First-principles data

the aqueous equilibrium [Zr(OH)4(H2O)2] + C4H4O4 ⇌ [Zr(C4H2O4)(OH)2(H2O)2] + 2 H2O, ligand, in any protonation state: maleate by ωB97M-V/C-PCM//B3LYP-D4 with no outer waters (remark: not checked against measurements, and ωB97M-V/SMD's mean absolute error on binding constants is 9.3 log units) -> log10 of the equilibrium constant at 25 °C 7.8
cubic Y2O3 [Ia-3], Hf on Y's site next to Hf on Y's site, charge -1, spin 1/2, on the Y site with 6 O at a mean 2.28 Å and the Y site with 6 O at a mean 2.28 Å, about C1 symmetry, nucleus: Y with 6 O at 2.27 to 2.39 Å, with the most spin by DD-PBE0 on HSE06 geometries (remark: hardly checked against measurements for such a metal; the orbital term is left out, and may be large; the isotropic part lacks core polarization) -> isotropic ⁸⁹Y hyperfine coupling a -36.5 MHz, axial ⁸⁹Y hyperfine coupling b (A∥ = a + 2b) -3.86 MHz
clean Ge(001)-2×1, reaction GeH3C4H9(g) → GeH2C4H9* + H* (dissociative adsorption) at neighbouring atoms of two dimers in one row (bare Ge and bare Ge), 2.56 nm² cell by r²SCAN+rVV10 (remark: a state with two lone dangling bonds may have a lower, spin-polarized form) -> length of the new Ge-Ge bond in the product 2.42 Å, length of the new H-Ge bond in the product 1.55 Å
a-In–Ga–Zn–O with cation ratio In:Ga:Zn = 1:2:1, Ga atom (bonded to 4 O; 3.07 Å from the defect) at interstitial H (charge -1; as H on metal; nearest metals Zn at 1.6 Å, Ga at 1.9 Å, Ga at 3.0 Å, Ga at 3.1 Å and Ga at 3.2 Å) by r2SCAN (remark: not checked against measurements; a learned potential made the glass; usually not the lowest form at this charge; without the cell's charged background, about 0.2 eV higher per unit of positive charge; with the core hole its sign may differ) -> initial-state Ga 1s binding-energy shift (relative to its element's mean in the defect-free film) -0.04 eV, initial-state Ga 1s binding-energy shift (relative to the same atom without the defect) -0.03 eV
titanium silicon carbide (Ti$_{3}$SiC$_{2}$) [P6$_{3}$/mmc, #194], vacancy-assisted iridium migration, occupying the Si lattice site, associated with a missing Si atom by RPBE on r²SCAN geometries (remark: the same calculation in r2SCAN missed its lab check; diffusion in real samples may be far faster) -> activation energy of diffusion with equilibrium vacancies (against bulk Si) 2.60 eV
outward diffusion of F at the Si-terminated tetragonal MoSi2(112) surface, the most weakly bound atom of an adsorbed layer of 4.8 F atoms/nm² (4 per cell), with the others left on the surface, from its most stable site 2.15 to 4.3 Å deep to that up to 2.15 Å deep by r²SCAN+rVV10 on rescaled rev-vdW-DF2 geometries (remark: not checked against measurements; metastable, as a structure with a displaced host atom lies lower; not the effective barrier, as the route passes a lower minimum that would trap the atom) -> energy of the saddle point relative to the starting site (without zero-point energy) 1.23 eV
amorphous Si3N4 with 4.3 NH2 and 4.3 NH per nm², etch step (*N)2(*NH)Si(NH2) + HF(g) + NH3(g) → (*N)2SiF(NH2)···*NH2 + NH3(g) (HF adding across the Si-N back bond (to *NH), with NH3 as the proton's relay), at the Si that starts bonded to N at 1.71, N at 1.71, N at 1.81 and N at 1.85 Å, 1.16 nm² cell by r²SCAN+rVV10 (remark: this method missed its lab check on barriers; a higher saddle may lie on the way; a lower path may exist; its edge-sharing tetrahedra may be unusually reactive; one patch of a glass that a learned potential made; one site of one small amorphous model; other bonds change too; the saddle covers only a later part of the step; the surface is metastable, as it has a lower form) -> activation barrier (from the adsorbed state) 0.90 eV, transition-state energy (relative to the separated reactants) -0.69 eV
borosilicate glass with four B to 15 Si (modelled as Si30B8O72), reaction Si-O + H2 → Si-H + H-O of one molecule with one Si-O bond, at one 1.63 Å bond picked as typical, with the attacked Si bonded to 4 O, and the leaving O to 2 Si at an angle of 126° to the bond, in the product by r²SCAN+rVV10 (remark: the glass is a bond-switching model) -> distance from the attacked Si to the leaving O 3.27 Å, distance from the attacked Si to the molecule's attacking H 1.44 Å, distance from the molecule's attacking H to the transferred H 2.96 Å, distance from the leaving O to the transferred H 0.97 Å
Zn replacing Hf near the interface of an amorphous HfO$_{2}$ layer on amorphous InGaZn$_{4}$O$_{7}$, distance to interface 1 = 1.7 Å, in a-HfO$_{2}$, O coordination number 7 by HISS (remark: one site in one model; includes a wider rearrangement of the stack; the same calculation in HSE06 missed its lab check) -> transition level above valence band of amorphous InGaZn4O7 (-1/-2) 1.28 eV
bare θ-TaN(0001), ending in Ta, surface Ta atom (bonded to 3 N, and to O and C of the adsorbate; level with the adsorbate-free surface's top heavy atom; Ta-N 2.22 to 2.27 Å, Ta-adsorbate O 2.09 Å, Ta-adsorbate C 2.36 Å) beside reacted acetic acid (split into C2H3O (on Ta), O (on Ta) and H (on Ta)), coverage 1.12 per nm² by PBEsol ΔSCF on r²SCAN+rVV10 geometries (remark: its lab check passed, but had no case like this; the surface is metastable, as it has a lower form; its calibration, in a metal, may not carry over; other products may be lower) -> core-level Ta 4f7/2 binding energy (from the Fermi level, calibrated to one measured line) 23.20 eV
Ge dangling bond (backed by two Si and one Ge) with added OH near the interface of SiO2 on relaxed Si0.25Ge0.75(001), distance from interface 1 into the Si$_{0.25}$Ge$_{0.75}$: 0.9 Å by HISS (remark: one site in one model; the site was built around H, so may be tight; a lower structure may be missing; the passivant also bonds to other atoms; its rebonding leaves an atom further out short of a bond; not checked against measurements) -> binding energy (positive if bound) relative to a free OH radical (charge +1 before and after) 3.77 eV
rhodium (Rh) [Fm$\bar{3}$m, #225], cleavage through a sheet of Pt on Rh sites in the (111) plane, 4.0 Pt atoms/nm² (1 per 4 primitive surface cells), charge-neutral supercell, cleaved between atomic layers 2.19 Å apart by r2SCAN (remark: r2SCAN probably overstates the clean faces' magnetism) -> traction (at a rigid opening of 0.25 Å) 28.7 GPa, traction (at a rigid opening of 0.45 Å) 33.2 GPa, traction (at a rigid opening of 0.65 Å) 31.0 GPa, traction (at a rigid opening of 0.9 Å) 25.3 GPa, traction (at a rigid opening of 1.4 Å) 13.8 GPa, traction (at a rigid opening of 2.2 Å) 4.42 GPa
α-cristobalite SiO2(101) with 4.9 single silanols per nm², reaction Ga-O-H* + GaMe3 → Ga-O-GaMe2* + CH4 (next cycle's ligand exchange; following O-H* + GaMe3 → O-GaMe2* + CH4 and then O-GaMe2* + H2O → O-GaMe(OH)* + CH4 and then O-GaMe(OH)* + H2O → O-Ga(OH)2* + CH4; the grafted Ga is bonded to one O and one OH of the surface), 1.63 nm² cell by r²SCAN+rVV10 (remark: the starting surface has a lower form) -> H-C distance at the transition state (a bond that the reaction forms) 1.45 Å, Ga-O distance at the transition state (a bond that the reaction forms) 2.06 Å, O-H distance at the transition state (a bond that the reaction breaks) 1.21 Å, Ga-C distance at the transition state (a bond that the reaction breaks) 2.19 Å, lower bound on the transition state's imaginary frequency 1185 cm-1
purple plague (AuAl$_{2}$) [Fm$\bar{3}$m, #225], boron interstitial (B$_\text{i}$), energetically preferred kick-out site, B on the Au site with the Au atom pushed off-lattice, B coordinated by 8 Al, B$_{2}$H$_{6}$ as B source, H$_{2}$ as by-product by r2SCAN (remark: not checked against measurements; the lowest interstitial has a host atom off its site, which may take a high barrier to reach) -> solution energy (without zero-point energy) 2.92 eV, solution energy (with zero-point energy) 2.54 eV
GaAlAs2 (P-4m2) with Se on 6.25% of the As sites (1.4×10²¹ cm⁻³), ordered alloy, periodic array of neutral dopants, at the undoped r2SCAN lattice, no spin-orbit coupling by TASK on r²SCAN geometries (remark: not checked against measurements) -> Fermi level above the conduction band edge (undoped host with as many electrons in rigid bands) 0.586 eV, density of states at the Fermi level (undoped host with as many electrons in rigid bands) 6.9e+21 per eV per cm³
alpha-alumina [R$\bar{3}$c, #167], zinc-carbon pair (ZnAl–CO), charge +2, spin 1/2, about C1 symmetry, nucleus: O with 4 Al at 1.84 to 1.97 Å, 2.62 Å from the atom with the most spin by r²SCAN on HSE06 geometries -> quadrupole coupling eQVzz/h of ¹⁷O 2.12 MHz, net spin on the atom (in its Voronoi cell) 0.028 electrons
zinc-blende gallium arsenide [F$\bar{4}$3m, #216], tungsten interstitial (W$_\text{i}$), charge +1, spin 1/2, about C3v symmetry, nucleus: As with 4 Ga at 2.37 to 2.46 Å, 5.11 Å from the atom with the most spin by HSE06 (remark: the isotropic part lacks core polarization; in a test radical the isotropic part was over 25% off the all-electron value) -> principal ⁷⁵As hyperfine value (smallest in size) 52.2 MHz, principal ⁷⁵As hyperfine value (middle in size) 52.2 MHz, principal ⁷⁵As hyperfine value (largest in size) 89.1 MHz
Hf$_{0.5}$Zr$_{0.5}$O$_{2}$:(Al,H) in the polar Pca2₁ phase, 3.12% cation-site Al and 1.56% anion-site H, no applied stress, one SQS realization with cell contents Zr$_{16}$Hf$_{15}$AlO$_{63}$H by r²SCAN+rVV10 (remark: not checked against measurements) -> Hill bulk modulus 214 GPa, Hill shear modulus 112 GPa
OH-saturated 4H-SiC(0001), each outermost Si carrying one OH, ordered monolayer of the aminosilane C10H16F9NSi (O-H* + R-SiMe2(NMe2) → O-SiMe2R* + HNMe2, R = 1H,1H,2H,2H-perfluorohexyl) by BEEF-vdW on rev-vdW-DF2 geometries (remark: not checked against measurements; on the hexagonally stacked one of this polytype's two terraces; a small difference, which magnifies errors) -> reaction energy per added molecule (on going from 2.04 to 2.44 per nm², negative if favourable) 1.3 eV, reaction energy per added molecule (on going from 2.44 to 3.05 per nm², negative if favourable) -0.4 eV
fivefold-coordinated site on GaF$_{3}$(01$\bar{1}$2), reaction Ga(dmae)* + 2 F* → Ga vacancy + GaF2(dmae)(g) (dmae = 2-dimethylaminoethoxide) at a top Ga atom (originally bonded to 5 F), 2.01 nm² supercell by ωB97M-V//r²SCAN+rVV10 (remark: not checked against measurements) -> desorption energy of the etch product 5.06 eV
amorphous InGaZnO$_{4}$ with an amorphous SiO$_{2}$ overlayer (model #2), Ga atom (bonded to 5 O at 1.85 to 2.13 Å; 2.7 Å from the defect's centre; 4.3 Å into the amorphous InGaZnO4 from the interface) at an O vacancy with added F (charge +1; 1.9 Å into the amorphous InGaZnO4 from the interface) in a stack by r²SCAN ΔSCF on HSE06 geometries (remark: atoms' shifts narrowly missed their lab check; one small model of the interface) -> core-level Ga 2p binding-energy shift (relative to the mean line inside the amorphous InGaZnO4 without the defect) 0.73 eV
amorphous Ga-Zn oxide (Ga:Zn = 2:1), O atom (bonded to 3 Ga; 3.82 Å from the defect) at interstitial H (charge -1; as H on metal; nearest metals Ga at 1.6 Å, Zn at 1.8 Å, Ga at 3.0 Å, Ga at 3.1 Å and Ga at 3.2 Å) by r2SCAN (remark: not checked against measurements; a learned potential made the glass; usually not the lowest form at this charge; includes a lasting rearrangement of the glass; without the cell's charged background, about 0.2 eV higher per unit of positive charge; with the core hole its sign may differ) -> initial-state O 1s binding-energy shift (relative to its element's mean in the defect-free film) 0.03 eV, initial-state O 1s binding-energy shift (relative to the same atom without the defect) -0.42 eV
wurtzite aluminum nitride, hydrogen-titanium pair (H$_\text{i}$–Ti$_\text{Al}$), charge -2, spin 1, about Cs symmetry, nucleus: Al with 4 N at 1.84 to 1.93 Å, 3.04 Å from the atom with the most spin, mean of 2 alike by PBEsol on HSE06 geometries (remark: the isotropic part lacks core polarization) -> isotropic ²⁷Al hyperfine coupling a 0.72 MHz, axial ²⁷Al hyperfine coupling b (A∥ = a + 2b) 1.33 MHz
a bilayer of boron phosphide on WSSe (S-W-Se from the bottom) in AbA Bc stacking, sites lettered from the bottom, anions in capitals, strained to a common lattice by rev-vdW-DF2 (remark: not checked against measurements) -> electrostatic potential step (vacuum above minus below) 802.7 mV, interlayer shear mode of rigid layers 30.3 cm-1, interlayer breathing mode of rigid layers 56.7 cm-1